Simulation summary

- Ni8Zr3Mg [R3m]: DFT (r2SCAN) mean atomic volume 13.5 A^3/atom
- Ga2CuAgO4 [P-6m2]: DFT (r2SCAN) phononic thermal conductivity κph parallel to the crystallographic a axis at 300 K from the BTE at the r2SCAN level 19.74 W m-1 K-1, component of the lattice thermal conductivity tensor along b at 300 K (DFT-r2SCAN, BTE) 19.74 W m-1 K-1, κL,c(300 K) from DFT (r2SCAN) + phonon BTE 27.91 W m-1 K-1, thermal-conductivity-weighted median phonon mean free path at 300 K from r2SCAN BTE calculations 66.8 nm, Tr(κL)/3 of the isotopically pure material at 300 K (BTE, r2SCAN functional) 22.90 W m-1 K-1, four-phonon scattering fraction for heat-carrying modes at 300 K from the Boltzmann transport equation with r2SCAN 9.2 %
- ThTe2 [R-3m]: HSE06+D3 formation energy from the elements -1.26 eV per atom
- Bi2La4O3 [P42/nnm]: r2SCAN+rVV10 (remark: the magnetic order is undecided) net magnetization 0.08 μB/atom
- Au6Pd4Po4Te7 [C2/m]: r2SCAN+rVV10 net magnetization 0.00 μB/atom
- Ta2Sr3O8 [C2/c]: DFT (r2SCAN) net magnetization 0.00 μB/atom
- Zn2Pt4Ca2Sr3P6 [P-3m1]: DFT (r2SCAN) ωp,mid/ωp,min 17.8
- MoTa [Imma], spin-orbit: if heavy: the Boltzmann equation for a metal (r2SCAN, scaled by Ziman's formula, with PBEsol's spin-orbit correction) ρph(77 K) from Ziman's formula (r2SCAN, with any SOC correction) 1.04 μΩ-cm
- Ta2SrSi4O14 [Amm2]: HSEsol net magnetization 0.00 μB/atom
- Cu2MgGeTe4 [I-42m]: r2SCAN+rVV10 crystallographic density Dx 5.44 g/cc, E_hull (compound itself excluded from the hull) 31 meV/atom, cohesive energy Ec 3.33 eV per atom
- V3LuLa2O12 [C2/c]: DFT (r2SCAN) rigidity modulus 51 GPa, elastic modulus 137 GPa
- Mn2PbTlSeBr5 [Amm2]: r2SCAN+U+rVV10 maximum atomic magnetic moment μ_max 4.51 μB, saturation magnetization 0.00 T, lowest energy among non-FM spin configurations, referenced to FM -8 meV per magnetic atom
- In2AsP [P-4m2]: r2SCAN+rVV10 crystallographic density Dx 5.20 g/cc, E_hull (compound itself excluded from the hull) 5 meV/atom, cohesive energy Ec 3.33 eV per atom
- Os2LaB2 [Fddd]: Meep, on r2SCAN contrast for dense lines and spaces on the mask 97.4 %, reticle-induced offset in best focus between two pitches 5.8 nm
- Ca4TlPb3 [R-3m]: DFT (r2SCAN) crystallographic density Dx 6.88 g/cc, E_hull (compound itself excluded from the hull) 9 meV/atom, cohesive energy Ec 2.98 eV per atom, total DOS at the Fermi energy 0.49 per eV per atom
- BaNaP [P-62m]: r2SCAN+rVV10 theoretical direct band gap 1.21 eV
- LaMg2NbN4 [P3121]: DD-RSH-CAM with spin-orbit coupling theoretical bandgap energy 3.79 eV
- MoNb3C4 [Cmmm]: DFT (r2SCAN) bulk modulus K 320 GPa
- Sn3Li8Na4Sb [Pm-3m]: r2SCAN, from the optical spectrum free-carrier plasma frequency ωp 3.75 eV
- Ru3Ti3AsP2 [Cm]: r2SCAN+rVV10 crystallographic density Dx 7.76 g/cc, E_hull (compound itself excluded from the hull) -5 meV/atom, cohesive energy Ec 6.03 eV per atom, total DOS at the Fermi energy 0.49 per eV per atom
- Bi2Sn2Ba [R-3m], (01-18) surface plane: DFT (r2SCAN) γ_surf 0.31 J/m²
- HgAu3 [Pmma]: DFT (r2SCAN) current spin polarisation (positive for majority spin) 0.00 %, min. plasma freq. over all directions 5.10 eV, largest principal plasma frequency 6.80 eV, product of bulk resistivity and electron mean free path 14.8 10⁻¹⁶ Ω m², resistivity–mean free path product along the most favorable axis 12.6 10⁻¹⁶ Ω m², worst-axis ρλ product 17.9 10⁻¹⁶ Ω m²
- Mg7Cs4Sb14 [P23]: r2SCAN+rVV10 formation energy from the elements -0.38 eV per atom
- Sr6La2Al4O15 [C2]: hybrid DFT (HSE06) theoretical direct band gap 5.47 eV, crystallographic density Dx 4.63 g/cc
- Ta2BiLaCa4O12 [R3]: DFT (r2SCAN) net magnetization 0.00 μB/atom
- LiSrYH4F2 [I4mm]: DFT (r2SCAN) minimum splitting between the top two valence bands near the VBM 1.44 eV, hole effective mass in the lightest direction 1.25 m_e, hole effective mass in the heaviest direction 1.66 m_e, energy separation between the VBM and the opposite-spin valence band edge 0.00 eV, vertical energy spacing from the valence band edge to the next band below 1.60 eV
- YAg3Se3 [R-3]: r2SCAN+rVV10 formation energy from the elements -0.83 eV per atom
- Ti3HfP4 [P3m1]: DFT (r2SCAN) bulk modulus K 145 GPa
- La4LuBiV6O24 [F222]: DFT (r2SCAN) rigidity modulus 38 GPa, elastic modulus 104 GPa
- Sn7Ga3Dy6 [P-6]: DFT (r2SCAN) lowest principal value of ρe-ph at 300 K from the r2SCAN functional 26.82 μΩ-cm, resistivity anisotropy ρ_max/ρ_min (r2SCAN) 1.01, r2SCAN electron-phonon resistivity at 77 K in the Ziman approximation 5.24 μΩ-cm, phonon-limited (1/ρ)(dρ/dT) at T = 300 K from r2SCAN 0.348 % per K, Drude relaxation time at 300 K (r2SCAN) 14.8 fs, unscreened plasma frequency ωp from the r²SCAN functional 3.51 eV
- NiSc4N3 [P4mm], spin-orbit: if heavy: phonons alone in r2SCAN, at 300 K intrinsic (phonon-limited) resistivity ρe-ph at T = 300 K (r²SCAN plus SOC correction, if any) 19.40 μΩ-cm, r2SCAN electron mean free path at 300 K, including any spin-orbit correction 13.7 nm
- Nb3TaGa2O12 [C2/m]: DFT (r2SCAN) high-frequency relative permittivity 7.01, lowest optical phonon frequency -59 1/cm, highest Γ-point phonon frequency including LO–TO splitting 845 1/cm, highest principal index of refraction 3.01, largest principal value of Z*(Nb) 12.19 e